Simulation summary

Within r²SCAN, NbAlF3 (space group Pm-3m) is found to have a theoretical density of 3.795 g/cm3, an average nearest-neighbor distance of 2.307 Å, an a-axis lattice constant of 4.262 Å and an avg. NN distance at the Al site (12 neighbors) of 3.013 Å. Ti6PtAl2 (space group P-62m) was studied in MACE-MPA-0 (machine-learned potential), where its elastic modulus C44 equals 63.73 GPa, its Hill-averaged Poisson ratio equals 0.344, its longitudinal acoustic velocity (polycrystalline average) equals 5.795 km/s, its isotropic aggregate VS equals 2.825 km/s and its ΘD (elastic) equals 368.1 K. NaBaOH (space group P4/nmm) was studied in PBEsol, where its formation energy from the elements equals -1.37 eV per atom. Within PBEsol, HfZrAg (space group I4mm) is found to have a ΘD (elastic) of 267.9 K. Within PBEsol, CdO (space group P63mc) (at 16 GPa) (remark: doubtful) is found to have a largest Cd–ligand distance in the first coordination shell of 2.351 Å. Within LDA, PtNiF2 (space group R-3m) (remark: doubtful: it includes the strain energy of another functional's geometry) is found to have a formation energy from the elements of -0.82 eV per atom. wurtz-stannite MgCu2SiSe4 (+4.5% (010) biaxial strain) was studied in r²SCAN, where its computed smallest direct gap equals 1.054 eV. ordered Ba0.75Ca0.25S (space group Pm-3m) was studied in SevenNet-l3i5 (machine-learned potential), where its V/N equals 31.6 Å3/atom. Within LAK, YSn2 (space group Cmcm) is found to have a near-Fermi-level density of states (DOS, window half-width ≈ 0.2 eV) of 0.398 states/eV per atom. Within rVV10, CH6BF4N3 (space group R3m) (remark: without LO-TO splitting) is found to have a highest-frequency Γ mode without LO–TO splitting of 3510 cm^-1. Co3PtNi2 (space group P2/m) (uniaxially strained by +2.25% along [010], zero transverse strain) was studied in PBEsol+DMFT, where its computed band gap Eg equals 0.00 eV. ordered Mg0.25Zn0.75Po (space group P-43m) was studied in r²SCAN, where its incompressibility equals 39 GPa.